DFT-r2SCAN gives Pd2Lu4N [Fd-3m] a volume of 19.2 Å³/atom.
G₀W₀@r2SCAN (with r2SCAN's spin-orbit coupling added) gives BiTh3N3 [C2/m] a calculated least direct gap by G0W0 with spin-orbit coupling of 1.37 eV and a calculated excess of the least direct gap over the band gap by G0W0 with spin-orbit coupling of 0.53 eV.
PBE0 predicts that Sr16Hf7GeO32 [P2/m] (no spin) has a calculated band gap of 6.26 eV.
DFT-r2SCAN predicts that ZrLu2CaS6 [C2/m] has a volume of 24.8 Å³/atom.
DFT-r2SCAN gives ordered In0.8Al0.2N [Cm] a magnetic moment of 0.00 μB/atom.
DFT-r2SCAN gives Si3P2S3 [Fm-3m] a volume of 28.8 Å³/atom.
DFT-r2SCAN predicts that Al2BeGeAs4 [I-42m] has a formation energy of -0.41 eV/atom.
DFT-HSE06 gives α-MnS [Fm-3m] a largest atomic moment of 4.43 μB, a magnetisation of 0.00 T and a lead of parallel spins over the best other order of -74 meV per magnetic atom. Measurements on it find an ordered moment of 5 μB (α, for Mn, low temperature, neutron diffraction).
DFT-HSE06 predicts that HfMgSr3Si3O12 [Ia-3] has a calculated band gap of 5.33 eV.
DFT-r2SCAN predicts that AgTi2C [R-3m] has a bulk modulus of 128 GPa.
DFT-r2SCAN predicts that TaSc4C4Br [R-3m] has a magnetic moment of 0.00 μB/atom.
HSEsol gives SnMg26Se27 [F-43m] a calculated band gap with spin-orbit coupling of 1.63 eV, a density of 3.38 g/cm³ and an energy above competing phases of 53 meV/atom.
DFT-r2SCAN predicts that AlNi3Fe2 [P4/mmm] has a volume of 11.4 Å³/atom.
r2SCAN+U gives Cu6Ge5O18C [P1] a bulk modulus of 71 GPa.
DFT-r2SCAN gives PtSO4 [Pccm] a shear modulus of 19 GPa and a Young's modulus of 50 GPa.
DFT-r2SCAN predicts that BeFe8BAs4 [I422] has a largest atomic moment of 2.51 μB, a magnetisation of 1.29 T, a size of the spin polarisation at Fermi level of 46 % and a lead of parallel spins over the best other order of 13 meV per magnetic atom.